Calculated properties

We ran HSE06 at r²SCAN's lattice on N on P's site next to Si on In's site in zinc-blende InP (space group F-43m) (charge +1, C3v symmetry) and found that its bond length N-Si (at the defect, 64-site cell, one k-point) is 1.792 Å.